Calculated properties

Within PBEsol, neutral antisite In on the Pd sublattice in PdNiIn2Bi (No. 156) (30-site supercell, all Δμ = 0 relative to the elemental phases) is found to have a defect formation enthalpy ΔHf of 1.83 eV.

Within AM05, a neutral H interstitial defect in BaIrGa2 (No. 194) (32-site supercell, all Δμ = 0 relative to the elemental phases) (remark: doubtful: it includes the strain energy of another functional's geometry) is found to have a defect formation enthalpy ΔHf of -0.56 eV.

A neutral In vacancy defect (next to 2 P and 2 Sb) in In2PSb (No. 46) (32-site supercell, all Δμ = 0 relative to the elemental phases) was studied in r2SCAN+D4 (remark: doubtful: it includes the strain energy of another functional's geometry), where its defect formation enthalpy ΔHf equals 2.94 eV.

Within MACE-MPA-0 (machine-learned potential), neutral antisite Te on the Se sublattice in a sheet of Pt3TeS4Se (36-site supercell, all Δμ = 0 relative to the elemental phases) is found to have a defect formation enthalpy ΔHf of -0.02 eV.